According to PBEsol+DMFT, tetragonal ZrTiSi2Te2 (space group #99) has a maximum long-time d-shell magnetic moment in the paramagnetic phase of 0.082 Bohr magnetons and an instantaneous d-shell moment (maximum over sites) of 1.616 Bohr magnetons.
According to r²SCAN, rhombohedral Ta2RuNiSi2 (space group #160) has a length of lattice vector a of 4.077 Å, a c of 19.95 Å, a crystal density of 10.02 g/cm³, an avg. NN distance rNN of 2.473 Å and a separation of the closest pair of atoms of 2.448 Å.
At the r²SCAN level, monoclinic SrSnS2 (space group #11) shows a mean atomic volume of 26.8 Å^3/atom.
At the HISS level, a thin film exposing the (100) face of Ba2MgF6 (slab thickness of about 8 Å, indexed in the ordered cell, F atoms nearest the surface replaced with Br) shows a calculated smallest valence-to-conduction band gap at the same k-point of 5.973 eV.
At the GGA-PBEsol level, a neutral Si-on-B antisite in LaMn2BSi2 (space group P4/mmm) (24-atom cell) shows a near-Fermi-level density of states (DOS, window half-width ≈ 0.4 eV) of 0.646 states/eV per atom, a spin polarization P close to the Fermi level of -10.10 %, a net μ_spin per cell of 2.807 Bohr magnetons and a largest local magnetic moment (spin contribution) of 0.478 Bohr magnetons.
According to MACE-MPA-0 (machine-learned potential), orthorhombic Ca2Pt2Ge (space group #43) has a formation energy of -0.95 eV atom⁻¹.
At the r²SCAN level, Rb substituting for Cs in tetragonal Cs2CuAuBr6 (space group #139) (1 out of 8) shows a length of lattice vector a of 7.658 Å, a c of 11.29 Å, a mean distance between the dopant and its 12 nearest neighbours of 3.862 Å and a per-atom volume change ΔV/V0 of -0.579 %.
According to HSEsol, tetragonal FeNi5 (space group #123) has a near-Fermi-level density of states (DOS, window half-width ≈ 0.2 eV) of 0.444 states/eV per atom, a spin polarization P close to the Fermi level of -53.05 % and a largest local magnetic moment (spin contribution) of 3.168 Bohr magnetons.
According to HSE06+BSE, rhombohedral ScSbO3 (space group #160) has a n(589 nm) with excitonic effects of 2.256.
At the vdW-DF-C09 level, a neutral missing Ti atom in orthorhombic zinc orthotitanate (space group #74) (28-atom supercell, referenced to the pure elements) (remark: doubtful: it includes the strain energy of another functional's geometry) shows a formation energy E_f of 14.38 eV.
According to MACE-MPA-0+D3(BJ) (machine-learned potential), As substituting for P in a sheet of RhPCl2 (1 out of 9) has an energy of substitution of 0.43 eV.
According to SOGGA, a neutral missing As atom (site 6 of 6) in orthorhombic In2Ga5As6Sb (space group #44) (28-atom supercell, referenced to the pure elements) (remark: doubtful: it includes the strain energy of another functional's geometry) has a formation energy E_f of 2.58 eV.
At the TM level, MgZn5Se4Te2 (space group P31m) shows a directionally averaged hole effective mass (harmonic mean) of 0.308 mₑ.
According to GGA-PBEsol, Zr on a lattice site (site 2 of 2) in tetragonal neptunium (space group #129) (1 out of 32) has an energy of substitution of 1.28 eV.
According to r2SCAN+rVV10, rhombohedral Co3Cu2 (10-11) (space group #166) (slab thickness = 6.4 Å) has a magnetic moment of 1.11 μ_B/atom.
At the DD-RSH-CAM level, Cu substituting for Ag in tetragonal silver lanthanum molybdate (space group #82) (1 out of 4) shows a calculated maximum bandgap in the neighbourhood of the Fermi energy of 4.293 eV and a calculated occupied-unoccupied gap of 4.293 eV.